Computed values

ωB97M-V/SMD//B3LYP-D4 run on the aqueous cleavage of the Ge-O bond of Ge(OH)3-OGe(OH)3 (a cluster model of GeO2) by acid hydrolysis with H3O⁺, 3 further explicit waters, etchant at 1 mol/L, associative path (remark: this method missed its lab check; the change with temperature is unreliable; probably too high, as the hydronium must stay beside the bond) finished: Gibbs energy barrier at 80 °C (largest rise from the reactants or any minimum reached first) = 67.9 kJ/mol, log10 of the Eyring rate per bond in s⁻¹ (80 °C, 1 mol/L of etchant) = 2.8, Gibbs energy barrier at 160 °C (largest rise from the reactants or any minimum reached first) = 86.8 kJ/mol, log10 of the Eyring rate per bond in s⁻¹ (160 °C, 1 mol/L of etchant) = 2.5